{"compound": "C-type Y2O3", "system": "Mn on Y's site, charge +1, spin 3/2, on the Y site with 6 O at a mean 2.28 Å, about S6 symmetry", "method": "DD-PBE0 on HSE06 geometries", "net spin on all the Mn atoms [electrons]": 3.20, "net spin on all the O atoms [electrons]": -0.21, "net spin on all the Y atoms [electrons]": 0.01}